## C3 Mo2 Sm2 [C2/m, No. 12]
r²SCAN results
elastic stiffness constant C11: 287 GPa
elastic stiffness constant C12: 114 GPa
elastic stiffness constant C13: 107 GPa
elastic stiffness constant C22: 255 GPa
elastic stiffness constant C23: 93.0 GPa
elastic stiffness constant C33: 264 GPa